Computed values

tetragonal Mn₇Pt (P4/mmm) / PBEsol+DMFT (remark: not the ground state) / calculated band gap: 0.00 eV